Th7Ru3 in P6_3mc, No. 186 by r2SCAN -> density 11.81 g/cm3, decomposition energy (negative if stable) -52 meV atom⁻¹, cohesive energy of the solid 6.47 eV/atom, electronic density of states at the Fermi level N(EF) 0.91 per eV per atom
selenium dibromide in Fdd2, No. 43 by r²SCAN+rVV10 -> density 4.23 g/cm3, decomposition energy (negative if stable) 95 meV atom⁻¹, cohesive energy of the solid 1.92 eV/atom
BeCN2 in Pc by r2SCAN -> density 2.19 g/cm3, cohesive energy of the solid 5.84 eV/atom
LaReH10 in P-6m2, No. 187 by r2SCAN -> density 6.09 g/cm3, cohesive energy of the solid 3.15 eV/atom
PdCu4Al2 in C2/m, No. 12 by r2SCAN -> density 7.77 g/cm3, decomposition energy (negative if stable) 43 meV atom⁻¹, cohesive energy of the solid 4.18 eV/atom, electronic density of states at the Fermi level N(EF) 0.25 per eV per atom
chalcopyrite CaGeN2 by r2SCAN -> density 4.45 g/cm3, cohesive energy of the solid 4.68 eV/atom
CsBaIrH6 in P6_3mc, No. 186 by r2SCAN -> density 5.64 g/cm3, decomposition energy (negative if stable) -5 meV atom⁻¹, cohesive energy of the solid 3.24 eV/atom
Tl2PtSiS4 in I4/mcm, No. 140 by r²SCAN+rVV10 -> density 6.82 g/cm3, decomposition energy (negative if stable) 28 meV atom⁻¹, cohesive energy of the solid 4.11 eV/atom